Ag7Cu (space group Pmmm, #47); EAM (force field) (remark: without LO-TO splitting); ω_max(Γ): 187 cm^-1
C9H11ClN2O (space group P-1, #2); rVV10 (remark: doubtful); directional harmonic mean hole mass ⟨1/m_h*⟩⁻¹: 1.806 m₀